Simulation summary

- BaNiS₂ (100) surface (P4/nmm), 6.6 Å film: r²SCAN D(E) averaged from about 0.2 eV below to about 0.2 eV above E_F 0.749 states/eV per atom
- S₄V₃ (0001) surface (P6₃/m), 6.4 Å film: r²SCAN D(E) averaged from about 0.2 eV below to about 0.2 eV above E_F 0.680 states/eV per atom
- CoCuAl2 (Pmn21), (010) surface, 9.4 Å film: GGA-PBE D(E) averaged from about 0.2 eV below to about 0.2 eV above E_F 0.568 states/eV per atom
- As₂Cu₃Pd (001) surface (P4̄m2), 5.9 Å film: PW91 D(E) averaged from about 0.2 eV below to about 0.2 eV above E_F 0.702 states/eV per atom
- As₂CdSn (R3̄m): DFT-LDA D(E) averaged from about 0.2 eV below to about 0.2 eV above E_F 0.542 states/eV per atom, average Fermi velocity 8.046 10⁵ m/s
- CuY (110) surface (Pm3̄m), 12.1 Å film: GGA-PBE D(E) averaged from about 0.2 eV below to about 0.2 eV above E_F 0.735 states/eV per atom
- CaFe2P2 (I4/mmm): GGA-PBE D(E) averaged from about 0.2 eV below to about 0.2 eV above E_F 0.412 states/eV per atom
- CoNi (101̄0) surface (R3̄m), 5.6 Å film: GGA-PBEsol D(E) averaged from about 0.2 eV below to about 0.2 eV above E_F 1.412 states/eV per atom, DOS spin polarization near E_F -78.35 %, largest local magnetic moment (spin contribution) 1.844 μB
- ordered PtGe₀.₅Si₀.₅ (Pmn2₁): revPBE D(E) averaged from about 0.2 eV below to about 0.2 eV above E_F 0.228 states/eV per atom
- ScVSi2 (Pmc21), (010) surface, 15.1 Å film: GGA-PBEsol D(E) averaged from about 0.2 eV below to about 0.2 eV above E_F 0.668 states/eV per atom
- TiTaNbC3 (Imm2), (010) surface, 8.9 Å film: GGA-PBE D(E) averaged from about 0.2 eV below to about 0.2 eV above E_F 0.272 states/eV per atom
- NiPdSi₂ (001) surface (P2₁), 4.6 Å film: GGA-PBE D(E) averaged from about 0.2 eV below to about 0.2 eV above E_F 0.389 states/eV per atom
- L12 Fe3Pt (Pm-3m), (111) surface, 8.6 Å film: r²SCAN (remark: doubtful) D(E) averaged from about 0.2 eV below to about 0.2 eV above E_F 1.166 states/eV per atom
- CuTa₃ (111) surface (Pm3̄m), 7.0 Å film: GGA-PBE D(E) averaged from about 0.2 eV below to about 0.2 eV above E_F 1.031 states/eV per atom
- HfNTi (110) surface (Pmn2₁), 8.0 Å film: GGA-PBEsol D(E) averaged from about 0.2 eV below to about 0.2 eV above E_F 1.040 states/eV per atom
- AgCa, slab model of the (001) surface, about 14 Å thick: WC D(E) averaged from about 0.2 eV below to about 0.2 eV above E_F 0.623 states/eV per atom
- Nb4C3 (R-3m), (11-20) surface, 6.2 Å film: GGA-PBE D(E) averaged from about 0.2 eV below to about 0.2 eV above E_F 0.632 states/eV per atom
- MgZr3, (111) film, about 10 Å thick, with Ti for the outermost Mg: GGA-PBEsol D(E) averaged from about 0.2 eV below to about 0.2 eV above E_F 1.478 states/eV per atom, DOS spin polarization near E_F 1.17 %, largest local magnetic moment (spin contribution) 0.070 μB
- L10 CuNi: r²SCAN D(E) averaged from about 0.2 eV below to about 0.2 eV above E_F 1.215 states/eV per atom, average Fermi velocity 2.861 10⁵ m/s
- SiSr (100) surface (Cmcm), 9.4 Å film: rev-vdW-DF2 D(E) averaged from about 0.2 eV below to about 0.2 eV above E_F 0.597 states/eV per atom
- SZr (110) surface (P4/nmm), 5.1 Å film: RPBE D(E) averaged from about 0.2 eV below to about 0.2 eV above E_F 0.555 states/eV per atom
- Hf2S2SeTe (Pm): rev-vdW-DF2 (remark: doubtful) D(E) averaged from about 0.2 eV below to about 0.2 eV above E_F 0.092 states/eV per atom
- BiIn₂ (P6̄m2): r²SCAN D(E) averaged from about 0.2 eV below to about 0.2 eV above E_F 0.433 states/eV per atom, average Fermi velocity 10.61 10⁵ m/s
- PtSn4 (Ccce), (110) surface, 11.2 Å film: GGA-PBE D(E) averaged from about 0.2 eV below to about 0.2 eV above E_F 0.438 states/eV per atom
- ordered W₀.₅Mo₁.₅N (100) surface (Imm2), 6.3 Å film: r²SCAN+rVV10 (remark: doubtful) D(E) averaged from about 0.2 eV below to about 0.2 eV above E_F 0.620 states/eV per atom
- MgZn (Pmmn), (100) surface, 4.7 Å film: GGA-PBE (remark: doubtful) D(E) averaged from about 0.2 eV below to about 0.2 eV above E_F 0.427 states/eV per atom
- HfN₃TiZr (010) surface (Imm2), 8.9 Å film: rVV10 D(E) averaged from about 0.2 eV below to about 0.2 eV above E_F 0.492 states/eV per atom
- HfTe₄V (P2/m): LDA (VWN) D(E) averaged from about 0.2 eV below to about 0.2 eV above E_F 0.579 states/eV per atom, DOS spin polarization near E_F 51.57 %, largest local magnetic moment (spin contribution) 1.226 μB
- CaF2-type NiSi₂: DFT-LDA D(E) averaged from about 0.2 eV below to about 0.2 eV above E_F 0.297 states/eV per atom, average Fermi velocity 6.777 10⁵ m/s
- β-AlLi (110) surface, 8.9 Å film: GGA-PBEsol D(E) averaged from about 0.2 eV below to about 0.2 eV above E_F 0.308 states/eV per atom
- IrSi₂Ti (010) surface (P2₁/m), 6.0 Å film: GGA-PBEsol D(E) averaged from about 0.2 eV below to about 0.2 eV above E_F 0.707 states/eV per atom
- Co₂NiSi₆ (P3̄m1): GGA-PBEsol D(E) averaged from about 0.2 eV below to about 0.2 eV above E_F 0.225 states/eV per atom